Calculated properties

rock salt strontium oxide(110) (Fm-3m, cubic) (3.6 Å thick film) was studied in LDA, where its average nearest-neighbor distance ⟨dNN⟩ equals 2.273 Å, its film thickness measured between the outermost atomic centers equals 1.611 Å and its minimum interatomic distance equals 2.273 Å.
Within GGA-PBEsol, cubic silicon diphosphide(001) (5.7 Å thick film) is found to have an average nearest-neighbor distance ⟨dNN⟩ of 2.230 Å, a film thickness measured between the outermost atomic centers of 4.441 Å and a minimum interatomic distance of 2.197 Å.
The (100) surface of rutile VO2 (P42/mnm) (6.9 Å film) was studied in GGA-PBE, where its average nearest-neighbor distance ⟨dNN⟩ equals 1.845 Å, its film thickness measured between the outermost atomic centers equals 6.551 Å and its minimum interatomic distance equals 1.790 Å.
Within GGA-PBEsol, CoNiSi4(11-20) (R-3m, rhombohedral) (5.7 Å thick film) is found to have an average nearest-neighbor distance ⟨dNN⟩ of 2.296 Å, a film thickness measured between the outermost atomic centers of 3.831 Å and a minimum interatomic distance of 2.279 Å.
Ba2InBi(010) (Amm2, orthorhombic) (10.6 Å thick film) was studied in GGA-PBE, where its average nearest-neighbor distance ⟨dNN⟩ equals 3.360 Å, its film thickness measured between the outermost atomic centers equals 8.040 Å and its minimum interatomic distance equals 3.074 Å.
Within GGA-PBEsol, ordered AlP0.2As0.8(100) (I-4m2, tetragonal) (4.0 Å thick film) is found to have an average nearest-neighbor distance ⟨dNN⟩ of 2.372 Å, a film thickness measured between the outermost atomic centers of 2.827 Å and a minimum interatomic distance of 2.294 Å.
TiNb3Ru6Al2(10-10) (P-3m1, trigonal) (7.5 Å thick film) was studied in GGA-PBEsol, where its average nearest-neighbor distance ⟨dNN⟩ equals 2.536 Å, its film thickness measured between the outermost atomic centers equals 6.073 Å and its minimum interatomic distance equals 2.484 Å.
A (110) film of Ni (about 7 Å thick, with Pt for the outermost Ni) was studied in GGA-PBEsol, where its average nearest-neighbor distance ⟨dNN⟩ equals 2.447 Å, its thickness between the outermost atoms equals 6.438 Å and its nearest-neighbour distance from a substitution site to the rest of the slab equals 2.531 Å.